Compound, Case, Theory, Remark, Result
bcc-Mo(100) + 1 N adatom/cell, 159 Å² surface supercell, r²SCAN + Boltzmann transport, this method missed its lab check; the bare face reconstructs in this cell, "diffusivity of surface scattering, 1 - p (0 if perfectly specular) 0.735; (ρ_film − ρ_0)·t/2 for a thick film with two identical surfaces 9.40 μΩ cm nm; diffuse electron scattering cross section per defect 16.0 Å²; Δ(ρt) relative to the clean surface, per defect per nm² 2.04 μΩ cm nm"
fcc Ir(111) slab with one H adsorbate atom per surface supercell, 102 Å² surface supercell, r²SCAN + Boltzmann transport, this method missed its lab check, "diffusivity of surface scattering, 1 - p (0 if perfectly specular) 0.611; (ρ_film − ρ_0)·t/2 for a thick film with two identical surfaces 3.58 μΩ cm nm; diffuse electron scattering cross section per defect 10.7 Å²; Δ(ρt) relative to the clean surface, per defect per nm² 0.63 μΩ cm nm"
fcc iridium (100) surface beneath a thin melt-quenched layer of TaN, "layer loading 44 atoms per square nanometre, mean of 2 model structures, 118 Å² cell in plane", r²SCAN + Boltzmann transport, this method missed its lab check; a learned potential made the layer, "diffusivity of surface scattering, 1 - p (0 if perfectly specular) 0.752; (ρ_film − ρ_0)·t/2 for a thick film with two identical surfaces 5.57 μΩ cm nm"
CsCl-type RhAl(110) roughened by a two-layer-high mound of about one monolayer of its own atoms, 100 Å² surface supercell, LAK + Boltzmann transport, the same calculation in r2SCAN missed its lab check on pure metals; a wider cell would probably scatter more, "diffusivity of surface scattering, 1 - p (0 if perfectly specular) 0.385; dρ/d(1/t) per surface in the thick-film limit, averaged over transport directions 11.28 μΩ cm nm; thickness-normalized surface resistivity contribution, Δρ·t per surface, thick film, [001] current direction 12.78 μΩ cm nm; thickness-normalized surface resistivity contribution, Δρ·t per surface, thick film, [1-10] current direction 9.95 μΩ cm nm"
Al-terminated C2/m CuAl(001) roughened by 0.5 monolayer of its own atoms on random lattice sites, "mean of 2 samples, cut with its top layer 0.22 Å above the next (Al) layer, termination variant 1, 146 Å² surface cell, cell with β = 125°", r²SCAN + Boltzmann transport, this method missed its lab check on pure metals; the bare face reconstructs in this cell, "diffusivity of surface scattering, 1 - p (0 if perfectly specular) 0.873; dρ/d(1/t) per surface in the thick-film limit, averaged over transport directions 20.46 μΩ cm nm; thickness-normalized surface resistivity contribution, Δρ·t per surface, thick film, [010] current direction 16.43 μΩ cm nm; thickness-normalized surface resistivity contribution, Δρ·t per surface, thick film, [100] current direction 24.49 μΩ cm nm"
bcc W(100) roughened by 0.75 monolayer of its own atoms on random lattice sites, "arithmetic mean, n = 2 samples, simulation cell 161 Å² in area", PBEsol with spin–orbit coupling + Boltzmann transport, the same calculation in r2SCAN missed its lab check; the bare face reconstructs in this cell, "diffusivity of surface scattering, 1 - p (0 if perfectly specular) 0.715; (ρ_film − ρ_0)·t/2 for a thick film with two identical surfaces 14.46 μΩ cm nm"
"hexagonal close-packed Ru(11-20) with randomly deposited, annealed N at an areal density of 7.5 atoms/nm²", "arithmetic mean, n = 2 samples, simulation cell 80 Å² in area", r²SCAN + Boltzmann transport, this method missed its lab check, "diffusivity of surface scattering, 1 - p (0 if perfectly specular) 0.808; dρ/d(1/t) per surface in the thick-film limit, averaged over transport directions 6.22 μΩ cm nm; thickness-normalized surface resistivity contribution, Δρ·t per surface, thick film, [0001] current direction 3.52 μΩ cm nm; thickness-normalized surface resistivity contribution, Δρ·t per surface, thick film, [1-100] current direction 8.92 μΩ cm nm"
NiSi(010) (MnP structure type) with a single S atom adsorbed per surface supercell, 114 Å² surface supercell, LAK + Boltzmann transport, the same calculation in r2SCAN missed its lab check on pure metals, "diffusivity of surface scattering, 1 - p (0 if perfectly specular) 0.653; dρ/d(1/t) per surface in the thick-film limit, averaged over transport directions 14.20 μΩ cm nm; thickness-normalized surface resistivity contribution, Δρ·t per surface, thick film, [100] current direction 10.66 μΩ cm nm; thickness-normalized surface resistivity contribution, Δρ·t per surface, thick film, [001] current direction 17.74 μΩ cm nm; diffuse electron scattering cross section per defect 28.9 Å²; Δ(ρt) relative to the clean surface, per defect per nm² 6.28 μΩ cm nm"
fcc aluminum (111) surface beneath a thin melt-quenched layer of Si3N4, "layer loading 51 atoms per square nanometre, mean of 2 model structures, 111 Å² cell in plane", r²SCAN + Boltzmann transport, this method missed its lab check; a learned potential made the layer, "diffusivity of surface scattering, 1 - p (0 if perfectly specular) 0.909; (ρ_film − ρ_0)·t/2 for a thick film with two identical surfaces 8.61 μΩ cm nm"
D513 Cu2Al3(11-20) with one adsorbed O atom per cell, 142 Å² surface supercell, r²SCAN + Boltzmann transport, this method missed its lab check on pure metals; a wider cell would probably scatter more, "diffusivity of surface scattering, 1 - p (0 if perfectly specular) 0.456; dρ/d(1/t) per surface in the thick-film limit, averaged over transport directions 12.95 μΩ cm nm; thickness-normalized surface resistivity contribution, Δρ·t per surface, thick film, [0001] current direction 17.13 μΩ cm nm; thickness-normalized surface resistivity contribution, Δρ·t per surface, thick film, [1-100] current direction 8.73 μΩ cm nm; diffuse electron scattering cross section per defect 21.3 Å²; Δ(ρt) relative to the clean surface, per defect per nm² 6.04 μΩ cm nm"
Al-terminated θ-CuAl2(110) under a thin melt-quenched TaN layer, "layer of 44 atoms per nm², mean of 2 samples, cut with its top layer 1.35 Å above the next (Al) layer, termination variant 1, 163 Å² surface cell", LAK + Boltzmann transport, the same calculation in r2SCAN missed its lab check on pure metals; a learned potential made the layer, "diffusivity of surface scattering, 1 - p (0 if perfectly specular) 0.821; dρ/d(1/t) per surface in the thick-film limit, averaged over transport directions 11.04 μΩ cm nm; thickness-normalized surface resistivity contribution, Δρ·t per surface, thick film, [001] current direction 10.31 μΩ cm nm; thickness-normalized surface resistivity contribution, Δρ·t per surface, thick film, [1-10] current direction 11.76 μΩ cm nm"
fcc Cu(111) slab with one Al adsorbate atom per surface supercell, 89 Å² surface supercell, PBEsol + Boltzmann transport, the same calculation in r2SCAN missed its lab check, "diffusivity of surface scattering, 1 - p (0 if perfectly specular) 0.429; (ρ_film − ρ_0)·t/2 for a thick film with two identical surfaces 4.96 μΩ cm nm; diffuse electron scattering cross section per defect 20.2 Å²; Δ(ρt) relative to the clean surface, per defect per nm² 2.34 μΩ cm nm"